First-principles data

| crystal | system | method | remark | energy above the wurtzite phase [meV per formula unit] |
|---|---|---|---|---|
| (Na, In)-codoped ZnO in the rocksalt structure (25% and 25% of cation sites, respectively) | zero stress, one Zn24Na12In12O48 special quasirandom structure (SQS) | r2SCAN+rVV10 | this method missed its lab check | -148.8 |